Simulation summary

[r2SCAN meta-GGA] FeSi-type osmium monosilicide(201): surface energy = 2.42 J/m2
[r2SCAN meta-GGA] AlKP2(100) (C2221) (remark: may be polar): surface energy = 0.94 J/m2
[r2SCAN meta-GGA] In2La3O12Sr2Ta(1-10) (P-1): surface energy = 1.04 J/m2
[r2SCAN+rVV10] Bi5GdGe6Te15(10-10) (P31m): surface energy = 0.49 J/m2